DFT results

GGA-PBEsol gives Ge3Si (P21/m) a formation energy of 0.02 eV per atom.
GFN1-xTB (tight binding) gives VN (P63/mmc) (+1% biaxial strain in the (0001) plane, other dimensions held) (remark: without LO-TO splitting) a highest zone-center phonon of 446 cm⁻¹.